Calculated properties

| Compound | Symmetry | Case | Theory | Result |
|---|---|---|---|---|
| Al3Ni2 | R-3m | - | DFT-PBEsol | near-Fermi-level density of states (DOS, window half-width ≈ 0.2 eV) 0.613 states/eV per atom |
| yttrium(III) chloride (YCl₃) | P6₃/m, #176 | uniaxial strain ∥ [0001]: -0.8% | DFT-r2SCAN | mean lateral strain ε_lat 0.605 % |